Calculated properties

We ran a mean-field microkinetic model on rev-vdW-DF2 (worse than guessing on published processes) on thermal ALD of Ir on Ir(111) from Ir(MeCp)(chd), then H2 (doses: 10 Pa for 2 s then 100 Pa for 10 s, with 5 s purges, chd: 1,3-cyclohexadiene) (remark: this model missed its lab check; the model has no sink for the precursor's carbon, so any that stays limits growth; no growth of Ir; that may be false, as this functional puts deposition too far uphill) and found that its net GPC (Ir, 300 °C) is 0.00 atoms/nm².

When thermal ALD of IrSi on Si-terminated IrSi(011) (axes b < a < c) from Ir(EtCp)(cod), then SiH3CH3 (doses: 10 Pa for 2 s then 100 Pa for 10 s, with 5 s purges, cod: 1,5-cyclooctadiene) is calculated with a mean-field microkinetic model on r2SCAN+rVV10//rev-vdW-DF2 (worse than guessing on published processes) (remark: this model missed its lab check; growth from the precursor alone may be false; the model has no sink for the precursor's carbon, so any that stays limits growth; no growth of IrSi, with solid SiC favoured; that may be false, as this functional puts deposition too far uphill; not yet steady), the net GPC (Ir, 100 °C) is 0.00 atoms/nm² and the net GPC (Si, 100 °C) is 0.00 atoms/nm².